DFT results

Within r2SCAN + spin-orbit coupling, K7SrY2B15O30 [R32] is found to have a VB spin splitting of 0.00 meV and a spin-orbit-induced spin splitting in the conduction band of 0.00 meV.
Rb2LiRhF6 [Fm-3m] was studied in r2SCAN + spin-orbit coupling, where its VB spin splitting equals 0.00 meV, its linear spin-splitting coefficient for holes equals 0.00 eV Å, its spin-orbit-induced spin splitting in the conduction band equals 0.00 meV and its spin-splitting strength α in the conduction band equals 0.00 eV Å.